Simulation summary

amorphous HfO2 with 6.7 OH per nm², C atom (in C12H33HfN4; bonded to 3 H and C; one of 4 alike) of reacted Hf(NEtMe)4 (turned into C12H33HfN4 (with H from the slab, on O)), coverage 0.42 per nm²; PBEsol ΔSCF on r2SCAN+rVV10 geometries (remark: not checked against measurements; one small patch, and a learned potential made the glass; other products may be lower); C 1s binding energy shift relative to C bonded to 3 H and one C in gas-phase Hf(NEtMe)4: -0.74 eV
β-Si3N4(0001) surface with 6.0 NH2 groups and 6.0 NH groups per nm², etch step (*N)2(*NH)Si(OCH3) + HF(g) → (*N)2(*NH)SiF + CH3OH(g) (HF replacing OCH3), 1.50 nm² cell; rev-vdW-DF2//r2SCAN+rVV10 (remark: not checked against measurements); E_ads = E(surface + reactant) − E(surface) − E(reactant): -0.81 eV
YAG (yttrium aluminum garnet) (space group Ia-3d), Ta(i) center; r2SCAN meta-GGA (remark: this charge state isn't settled); shortest Ta–O bond length, q = 0: 1.93 angstrom
aluminum nitride, Sc(Al)-Ti(Al) pair, charge -1, spin 1, about Cs symmetry, nucleus: Al with 4 N at 1.84 to 1.90 Å, 3.16 Å from the atom with the most spin, mean of 2 alike; PBEsol on HSE06 geometries (remark: the isotropic part lacks core polarization); ²⁷Al isotropic hyperfine coupling constant: 4.49 MHz; ²⁷Al dipolar hyperfine coupling b (A∥ = a_iso + 2b): 0.51 MHz
Ge:Hf0.75Zr0.25O2 in the non-polar Pbcn phase, 6.25% Ge on cation sites, stress-free, one quasi-random Hf23Zr7Ge2O64 cell; r2SCAN+rVV10; mean Bader net atomic charge on germanium: 2.56 e; mean Bader net atomic charge on hafnium: 2.74 e; mean Bader net atomic charge on zirconium: 2.70 e; mean Bader net atomic charge on oxygen: -1.36 e
uncovered (110) face of molybdenum, band of the W-F stretch of F bonded to W (one mode per cell) at the reacting site after the step WF5* → WF4* + F* (earlier: WF6 dissociates at its bond to F), 1.1 nm² cell; r2SCAN+rVV10 (remark: such values missed their lab check in r2SCAN+rVV10; other bonds also changed, which the equation doesn't show; the product may have lower forms); harmonic frequency: 663 1/cm
the reaction SiFI2* → SiI2* + F* on Si/Ti-terminated Ti5Si3(0001); harmonic transition-state theory on RPBE//rev-vdW-DF2 (remark: the program warned about an electronic state; the saddle has no imaginary mode on a rigid slab; the barrier may be too low, as DFT didn't follow the whole path); log10(k1/s⁻¹), forward step, T = 200 °C: 5.7; log10(k1/s⁻¹), forward step, T = 300 °C: 6.9; log10(k1/s⁻¹), forward step, T = 400 °C: 7.8; log₁₀(k_−1/s⁻¹), reverse step, per site with θ = 1 for each reacting adsorbate, T = 300 °C: -2.1
Ge(110) with a monolayer of F (one on each outermost Ge atom), etch step (*Ge)(*GeF)2GeF + H2O(g) → (*Ge)(*GeF)GeF(OH) + *GeHF (H2O breaking the Ge-Ge chain bond), 1.36 nm² cell; HSE06-D3(BJ)//r2SCAN+rVV10 with a ωB97M-V cluster correction (remark: r2SCAN+rVV10 missed its lab check on barriers); activation energy Ea with respect to the adsorbed reactant state: 1.91 eV; transition-state energy relative to the separated reactants: 1.41 eV; Ea,rev: 0.95 eV
gallium(III) nitride (space group F-43m), in tension along [110], other stresses relaxed; r2SCAN meta-GGA; ε_trans (⊥ load, ⊥ [001]) at ε_axial = +30%: 1.6 %; ε_trans (⊥ load, ⊥ [001]) at ε_axial = +32.5%: 0.5 %
SiMe3F adsorbed on bare monoclinic ZrO2(-111), coverage 0.75 per nm², intact; r2SCAN+rVV10 (remark: at best metastable, as a reacted form is lower in r2SCAN+rVV10); deformation energy of the surface: 0.17 eV; adsorbate strain energy (distortion/interaction analysis): 0.09 eV; adsorbate-surface interaction energy E_int at the adsorbed geometry: -1.31 eV; nonlocal dispersion contribution to the adsorption energy: -0.41 eV
elementary step MoCl4* → MoCl3* + Cl* on the Si termination of Mo3Si(110) at 14.8 nm⁻² H precoverage, 1.35 nm² cell; harmonic transition-state theory on rev-vdW-DF2 (remark: this method missed its lab check on clean surfaces' barriers; the saddle has no imaginary mode on a rigid slab; the layer rearranges into a higher form than its reference, and a lower one may exist; may be too fast, as any rise to the separated fragments isn't counted); log₁₀ of the reaction probability per gas-surface collision at 300 °C, without blocking by the layer: 0.0
tungsten (space group Im-3m), Ti on W's site at the ⟨100⟩ edge dislocation, Burgers vector ⟨100⟩, line along ⟨011⟩, glide plane (011), one defect per 8.9 Å of line; DFT (PBEsol); shortest interatomic distance to Ti at the core: 2.53 angstrom; Löwdin atomic charge of Ti at the dislocation core: 0.37 e; lowest-energy site to core center distance: 1.7 angstrom; excess Voronoi volume of its most stable site in the clean dislocation core: 24.5 %